Crystal  Space group  Method  Result
CoPtPdNi  Pmmm  r2SCAN+rVV10  electronic DOS in a window of about ±0.4 eV centered on the Fermi energy 0.922 states/eV per atom; spin polarization ratio near the Fermi energy -68.72 %; largest local magnetic moment (spin contribution) 2.293 μB
WCrN₂  No. 194  PBEsol  average volume per atom 9.1 Å^3/atom